Calculated properties

At the PBE level, a (11-20) film of CsMgCl3 (about 7 Å thick (on the ordered crystal's own axes), with H for the outermost Cl) shows an electron affinity of 1.18 eV.
At the LAK level, a thin (101)-oriented layer of GeO2 (roughly 7 angstroms thick) shows an electron affinity of 6.00 eV.
At the rVV10 level, a 2D sheet of SnGe3S2Se2 [Pm] (2-layer) (remark: doubtful) shows an electron affinity of 3.89 eV.
At the HSE06@PBE level, a sheet of BiSbS3 [Cm] (1 layer) (remark: doubtful) shows an electron affinity of 4.62 eV.
According to PBE+D3, the (100) facet of Si5C [I-4m2] (3.6 Å slab, dangling bonds saturated with H) has an electron affinity of 3.28 eV.
At the revPBE level, the (010) facet of Li2TiO3 [C2/c] (12.8 Å thick film) shows an electron affinity of 4.21 eV.
At the PBE level, the (100) facet of Hg2ZnTeS2 [Imm2] (6.4 Å thick film) shows an electron affinity of 4.39 eV.
At the PBE+D3(BJ) level, a 2D sheet of Sb2Te3 [R-3m] (2-layer) shows an electron affinity of 4.24 eV.
According to PBE+D3(BJ), a 2D sheet of BiSbSe3 [R3m] (3-layer) (remark: doubtful) has an electron affinity of 4.98 eV.
At the PBEsol+D3 level, the (001) facet of beta-InGaO3 (11.8 Å thick film) shows an electron affinity of 5.90 eV.
According to PBEsol, the (110) facet of rock-salt YN (10.3 Å thick film) has an electron affinity of 2.42 eV.
At the PBE level, the (11-20) facet of CdZn4S3Te2 [R3m] (8.3 Å thick film) shows an electron affinity of 3.84 eV.